Q: What does r²SCAN+rVV10 give for a free-standing (001) film of 6 cation layers cut from polar orthorhombic (Pca21) HfO2 (polar axis c, with 1 × (3 O replaced by 2 N) on each face per 26 Å² cell, faces named by its polarization as cut) (remark: not checked against measurements; the film left that phase as it relaxed, and what it became depends on the search; the k-mesh can miss a band edge)?
A: The ionisation energy (polarization's positive face) is 7.00 eV, the ionisation energy (polarization's negative face) is 5.62 eV, the electron affinity (polarization's positive face) is 3.99 eV, the electron affinity (polarization's negative face) is 2.61 eV and the computed band gap (counting any surface states) is 3.0 eV.